{"formula": "CoNiBr4", "sg": "C2/m", "xc": "HSEsol", "largest spin moment on one atom [μB]": 2.606}
{"formula": "H2CrO2", "sg": "Cmc21", "xc": "r²SCAN", "remark": "not the ground state", "largest spin moment on one atom [μB]": 3.036}
{"formula": "MnBi2Te4", "sg": "R-3m", "case": "2D slab, 2-layer stack", "xc": "r2SCAN+D3(BJ)", "largest spin moment on one atom [μB]": 4.379}
{"formula": "ZnCr2O2Se2", "sg": "Cm", "case": "neutral Se vacancy (site 1 of 3), 28-atom cell", "xc": "GGA-PBEsol", "remark": "doubtful", "largest spin moment on one atom [μB]": 2.873}
{"formula": "Hf3ZrO8", "sg": "Pmm2", "case": "Nb substituting for Hf (site 2 of 2), 1 in 6", "xc": "GGA-PBEsol", "largest spin moment on one atom [μB]": 0.731}
{"formula": "rhombohedral BiFeO3", "sg": "R3c", "xc": "HSEsol", "remark": "not the ground state", "largest spin moment on one atom [μB]": 4.033, "experiment": "ordered moment = 3.7 μB (perovskite, for Fe, neutron diffraction)"}
{"formula": "Mn3O4", "sg": "I41/amd", "xc": "HSE06", "remark": "not the ground state", "largest spin moment on one atom [μB]": 4.062, "experiment": "ordered moment = 4.34 μB (hausmannite, for Mn, 4.7 K, tetrahedral A site)"}
{"formula": "Zr3Hf3N8", "sg": "Imm2", "case": "neutral Zr vacancy (6-fold site), periodic cell with 28 atoms", "xc": "BLYP", "largest spin moment on one atom [μB]": 0.325}